Calculated properties

Q: What does LDA give for GaInCu<sub>2</sub>S<sub>4</sub> (No. 82) (+1.5% uniaxial strain along [110], other dimensions held)?
A: The strain energy E<sub>s</sub> is 1.854 meV per atom and the uniaxial normal stress (compression negative) is 2.059 GPa.

Task: estimate the optPBE-vdW result for Ta<sub>3</sub>TiC<sub>2</sub>P<sub>2</sub> (No. 156).
Answer: mean atomic volume 13.5 A^3/atom

Task: estimate the PBEsol+DMFT result for Fe<sub>7</sub>Mn<sub>2</sub> (No. 162) (remark: not the ground state).
Answer: largest local d moment surviving at long times in the paramagnet 0.624 μ_B, max. instantaneous d moment 2.136 μ_B and quasiparticle mass enhancement 1/Z 1.876

Q: What does r²SCAN give for BiAgNa<sub>2</sub> (No. 63)?
A: The compression modulus is 24 GPa.

Q: What does HSE12s give for CuY<sub>2</sub>La (No. 99) (remark: doubtful)?
A: The average Fermi velocity is 2.472 10⁵ m/s.

Task: estimate the GGA-PBEsol result for InSc<sub>3</sub>Cd<sub>2</sub>O<sub>8</sub> (No. 166) (-2.4% biaxial strain in the (0001) plane) (remark: without LO-TO splitting).
Answer: ω<sub>max</sub>(Γ) 636 cm^-1

Task: estimate the SCAN result for Sr<sub>2</sub>SSe (No. 160).
Answer: energy relative to the P4/mmm phase 85.80 meV per atom

Task: estimate the GGA-PBEsol result for In<sub>3</sub>PAsSb (No. 8).
Answer: compression modulus 53 GPa